DFT results

Calculations on La<sub>8</sub>SbPTe<sub>6</sub> (C2/m, no. 12) with rMS-RPBEl yield a density of electronic states g(E) within roughly 0.4 eV on either side of the Fermi level of 0.529 states/eV per atom.
With HSE06 hybrid DFT, we obtain for magnesium on the titanium site in TiWSi (Pnma, no. 62) (1 in 8) a density of electronic states g(E) within roughly 0.4 eV on either side of the Fermi level of 0.289 states/eV per atom.
With HSE06 hybrid DFT, we obtain for the (101) face of scheelite-type HfGeO<sub>4</sub> (8.8 Å film) a calculated band gap E<sub>g</sub> of 5.01 eV.
Calculations on neutral interstitial copper in AuSnSb (F-43m, no. 216) (24-atom cell, from the pure elements) with SCAN+rVV10 (remark: doubtful: it includes the strain energy of another functional's geometry) yield an energy of formation of 0.96 eV.
Calculations on a 2D form of Nb<sub>2</sub>WMo<sub>2</sub>S<sub>10</sub> (Cm, no. 8) (1 layer) with HSE06+D3(BJ) yield a calculated band gap E<sub>g</sub> of 0.00 eV.
With mBEEF, we obtain for the (110) surface of Nb2CrRu (P4/mmm) (6.6 Å film) a density of electronic states g(E) within roughly 0.2 eV on either side of the Fermi level of 0.731 states/eV per atom, a spin polarization near the Fermi level of -21.29 % and a maximum local spin moment of 2.986 μ_B.
Calculations on a neutral zirconium vacancy defect (site 2 of 3) in ZrTaC<sub>2</sub> (P3m1, no. 156) (36-atom cell) with BEEF-vdW yield a density of electronic states g(E) within roughly 0.4 eV on either side of the Fermi level of 0.284 states/eV per atom.
Calculations on the (001) face of V<sub>2</sub>Rh<sub>3</sub> (Immm, no. 71) (6.9 Å film) with HSEsol yield a density of electronic states g(E) within roughly 0.2 eV on either side of the Fermi level of 0.910 states/eV per atom.
Calculations on CaPb2SnTe3S (Pm) with r2SCAN0 yield a calculated band gap E<sub>g</sub> of 1.80 eV.
With r2SCAN meta-GGA, we obtain for the (101) face of Hf<sub>4</sub>NiAl (P4/mcc, no. 124) (6.1 Å film) a density of electronic states g(E) within roughly 0.2 eV on either side of the Fermi level of 1.066 states/eV per atom.
Calculations on Cs<sub>4</sub>AuHCl<sub>2</sub> (P2/m, no. 10) with HSE06 hybrid DFT yield a calculated widest gap in the density of states around E<sub>F</sub> of 3.264 eV and a calculated occupied-unoccupied gap of 3.264 eV.
Calculations on a neutral gallium vacancy defect (10-fold site) in CaPdGa<sub>11</sub> (P-1, no. 2) (26-atom cell) with DFT (PBEsol) yield a density of electronic states g(E) within roughly 0.4 eV on either side of the Fermi level of 0.358 states/eV per atom.